{"compound": "monoclinic ZrO2", "space_group": "P2_1/c, monoclinic", "system": "Ta–O defect pair (Ta_Zr–O_i), charge 0, spin 1/2, about C1 symmetry, nucleus: Zr with 8 O at 2.08 to 2.36 Å, 2.11 Å from the atom with the most spin", "method": "PBEsol on HSE06 geometries", "remark": "this charge is never the stable one; the isotropic part lacks core polarization", "⁹¹Zr dipolar hyperfine term T (A∥ = a_iso + 2T) [MHz]": 0.32}